Calculated properties

B_i in Zn2SnO4 (dizinc stannate) (space group P4122) was studied in r2SCAN meta-GGA, where its nearest-neighbour distance dNN of B (neighbour: O), charge +3 equals 1.40 angstrom.

Within HSE06 hybrid DFT, B_Ce in fluorite ceric oxide is found to have a nearest-neighbour distance dNN of B (neighbour: O), charge +1 of 1.35 angstrom and an off-center displacement of B (charge state +1) of 1.28 angstrom.